Simulation summary

DFT (PBEsol) gives Ti2Nb2C3N in R-3m, no. 166 a heat of formation of -1.04 eV per atom. HSE06 hybrid DFT gives SrYLuF8 in C2, no. 5 a heat of formation of -4.25 eV per atom. PET-OMat-S (machine-learned potential) gives Nb3CrAl2C2 in P3m1, no. 156 a heat of formation of -0.41 eV per atom. DFT (PBEsol) gives Hf5Zr2C7 in I4/mmm, no. 139 a heat of formation of -0.98 eV per atom. mBEEF gives MgCd3STe3 in P3m1, no. 156 (remark: doubtful: it includes the strain energy of another functional's geometry) a heat of formation of -0.73 eV per atom. rSCAN predicts that an isolated sheet of MgGe2I6 in C2/m, no. 12 (1 layer) (remark: doubtful: it includes the strain energy of another functional's geometry) has a heat of formation of -0.75 eV per atom. TM predicts that NbMoCr2C2 in P4mm, no. 99 (remark: doubtful: it includes the strain energy of another functional's geometry) has a heat of formation of -0.20 eV per atom. DFT (PBEsol) predicts that GaAlPAs in P3m1, no. 156 has a heat of formation of -0.42 eV per atom. optB88-vdW gives an isolated sheet of Mg2SeI2 in R-3m, no. 166 (1 layer) (remark: doubtful: it includes the strain energy of another functional's geometry) a heat of formation of -1.41 eV per atom. MACE-MPA-0 (machine-learned potential) predicts that Ge6S3Se2Te in Cm, no. 8 has a heat of formation of -0.20 eV per atom. GAM gives CaZnIn2N2 in Imma, no. 74 a heat of formation of 0.29 eV per atom. r2SCAN meta-GGA predicts that Pb2CdSnSe4 in R3m, no. 160 has a heat of formation of -0.60 eV per atom. MACE-MPA-0 (machine-learned potential) gives Ti3Cu2O in P4132, no. 213 a heat of formation of -1.01 eV per atom. PET-OMat-S (machine-learned potential) gives La5Ag4Sn in P4/mmm, no. 123 a heat of formation of -0.37 eV per atom. WC gives Bi2YInO6 in Pc, no. 7 (remark: doubtful: it includes the strain energy of another functional's geometry) a heat of formation of -1.92 eV per atom. DFT (PBEsol) gives Zr6RuTe2 in P-62m, no. 189 a heat of formation of -0.64 eV per atom. DFT-LDA gives NbMoTi2O8 in C222, no. 21 (remark: doubtful: it includes the strain energy of another functional's geometry) a heat of formation of -2.90 eV per atom. HSE06 hybrid DFT predicts that an isolated sheet of SnGeTe2 in Pmc21, no. 26 (1 layer) (remark: doubtful: it includes the strain energy of another functional's geometry) has a heat of formation of -0.09 eV per atom. MACE-MPA-0 (machine-learned potential) predicts that Lu2Sc2InN5 in C2, no. 5 has a heat of formation of -1.52 eV per atom. rSCAN gives Cu2ZnGa2Se3S2 in Cm, no. 8 (remark: doubtful: it includes the strain energy of another functional's geometry) a heat of formation of -0.68 eV per atom. r2SCAN meta-GGA predicts that LaCoBN in P4/nmm, no. 129 has a heat of formation of -0.98 eV per atom. HSE06 hybrid DFT predicts that Rb2Ga2Se3S in P1, no. 1 has a heat of formation of -1.09 eV per atom. TM gives ScAuAgGa in F-43m, no. 216 (remark: doubtful: it includes the strain energy of another functional's geometry) a heat of formation of -0.47 eV per atom. SOGGA gives Ba2Au6SiGe in P4mm, no. 99 a heat of formation of -0.53 eV per atom.